Simulation summary

Compound, Symmetry, Theory, Result
MnGa2Cl4, Pbam, r2SCAN+U+rVV10, closest Mn–Cl contact distance 2.50 Å; closest Ga–Cl contact distance 2.76 Å
ordered Hf0.5Zr1.5C, P-3m1, r²SCAN, closest Hf–C contact distance 2.27 Å; closest Zr–C contact distance 2.30 Å
Ac4N3, R-3m, r2SCAN+rVV10, closest Ac–N contact distance 2.55 Å
CaIr2In7, I4/mmm, r²SCAN, closest Ir–In contact distance 2.71 Å; closest Ca–In contact distance 3.25 Å
Ni4GeB, C2/c, r²SCAN, closest Ni–B contact distance 2.06 Å; closest Ni–Ge contact distance 2.33 Å
BaPd6Sb4, P-6m2, r²SCAN, closest Pd–Sb contact distance 2.68 Å; closest Ba–Sb contact distance 3.37 Å
Li6RuH8, Fm-3m, r²SCAN, closest Ru–H contact distance 1.73 Å; closest Li–H contact distance 1.99 Å
CaGeBi, Cmcm, r2SCAN+rVV10, shortest Ge–Ge distance 2.58 Å; closest Ge–Bi contact distance 3.09 Å; closest Ca–Ge contact distance 3.12 Å
HfTa5Mo6, Immm, r²SCAN, closest Ta–Mo contact distance 2.77 Å; closest Hf–Mo contact distance 2.82 Å
La2TiVN5, Cmc21, r²SCAN, closest V–N contact distance 1.74 Å; closest Ti–N contact distance 1.84 Å; closest La–N contact distance 2.50 Å
Cs2Ag2PaTe4, C2/m, r2SCAN+rVV10, closest Ag–Te contact distance 2.83 Å; closest Pa–Te contact distance 3.09 Å; closest Cs–Te contact distance 3.76 Å
LiTl2Pu3O12, C2/m, r2SCAN+U, closest Pu–O contact distance 1.78 Å; closest Li–O contact distance 2.05 Å; closest Tl–O contact distance 2.85 Å
In5Pb3, P4/mmm, r²SCAN, shortest In–In distance 3.28 Å; closest In–Pb contact distance 3.43 Å; shortest Pb–Pb distance 3.48 Å
Zr3Ni2Zn3, P-62m, r²SCAN, closest Ni–Zn contact distance 2.65 Å; closest Zr–Ni contact distance 2.65 Å
BaBiBO4 (barium bismuth oxyborate), P21/m, r²SCAN, closest B–O contact distance 1.48 Å; closest Bi–O contact distance 2.14 Å; closest Ba–O contact distance 2.68 Å
CaZnVF6, P-31c, r2SCAN+U, closest Zn–F contact distance 2.03 Å; closest V–F contact distance 2.08 Å; closest Ca–F contact distance 2.28 Å
C9H14Br2N4, P21/m, r2SCAN+rVV10, closest C–H contact distance 1.08 Å; closest C–N contact distance 1.33 Å; closest H–Br contact distance 2.58 Å
RbPaWO6, Imma, r²SCAN, closest W–O contact distance 1.91 Å; closest Pa–O contact distance 2.14 Å; closest Rb–O contact distance 3.28 Å
Sr2Zn4In3Ge, P-4m2, r²SCAN, closest Zn–In contact distance 2.65 Å; closest Zn–Ge contact distance 2.71 Å; closest Sr–Zn contact distance 3.45 Å
Ba6BiSb2P, P21/c, r2SCAN+rVV10, closest Ba–P contact distance 3.13 Å; closest Ba–Bi contact distance 3.41 Å; closest Ba–Sb contact distance 3.45 Å
CsYAuTe3, Cmcm, r2SCAN+rVV10, closest Au–Te contact distance 2.74 Å; closest Y–Te contact distance 3.07 Å; closest Cs–Te contact distance 3.79 Å
HgHfF6, R-3, r²SCAN, closest Hf–F contact distance 2.00 Å; closest Hg–F contact distance 2.30 Å
Cs2Cu3PuCl12, C2/m, r2SCAN+U+rVV10, closest Cu–Cl contact distance 2.26 Å; closest Pu–Cl contact distance 2.60 Å; closest Cs–Cl contact distance 3.67 Å
Ra2Sn, Fm-3m, r²SCAN, closest Ra–Sn contact distance 3.75 Å